At the r2SCAN on HSE06 geometries level, an O–Sc defect pair (O_C–Sc_Si) in 4H-SiC (4H polytype, charge 0, spin 1/2, on the hexagonal site of C and the quasi-cubic site of Si, about C1 symmetry, nucleus: Si with 4 C at 1.87 to 1.89 Å, 2.93 Å from the atom with the most spin) (remark: the isotropic part lacks core polarization) shows an isotropic ²⁹Si hyperfine coupling a of -35.5 MHz and an axial ²⁹Si hyperfine coupling b (A∥ = a + 2b) of -3.08 MHz.